DFT results

ZrNbAl4 [F-43m] by r2SCAN meta-GGA -> lowest optical phonon at the zone centre (negative if imaginary) 157.8 cm⁻¹
PbCdSeTe [R3m] by DFT-LDA -> lowest optical phonon at the zone centre (negative if imaginary) 64.50 cm⁻¹
ferroelectric LiTaO3, +3% strain applied along the [0001] axis by PET-OMat-S (machine-learned potential) -> lowest optical phonon at the zone centre (negative if imaginary) 136.3 cm⁻¹, mean lattice thermal conductivity at 300 K 4.697 W/(m K), lattice thermal conductivity across the c axis at 300 K 4.296 W/(m K), lattice thermal conductivity along the c axis at 300 K 5.499 W/(m K), mean lattice thermal conductivity at 300 K with a single isotope of each element 4.704 W/(m K); vs expt.: unstrained LiTaO3 (R3c): thermal conductivity = 4.2 W/(m K) (single crystal); unstrained LiTaO3 (trigonal, R3c): thermal conductivity = 4.4 W/(m K)
Cu2SiS3 [Cmc21], ε_biax = -2% in the (001) plane by GGA-PBEsol -> lowest optical phonon at the zone centre (negative if imaginary) 70.26 cm⁻¹
LaHf2Cu3In6 [C2/m] by MACE-MPA-0 (machine-learned potential) -> lowest optical phonon at the zone centre (negative if imaginary) -34.13 cm⁻¹
Ag2HgSiSe3Te [Cm], ε_biax = +0.75% in the (001) plane by r2SCAN meta-GGA -> lowest optical phonon at the zone centre (negative if imaginary) 11.12 cm⁻¹
Y4AgZn [P4/mmm] by GGA-PBEsol -> lowest optical phonon at the zone centre (negative if imaginary) 62.27 cm⁻¹
SrCaY2Au4Zn4 [C2/m] by r2SCAN meta-GGA -> lowest optical phonon at the zone centre (negative if imaginary) 45.03 cm⁻¹